Simulation summary

LDA gives marcasite-type RuP2 (space group Pnnm) (+1% uniaxial strain along [100]) an electron effective mass of 0.63 m_e.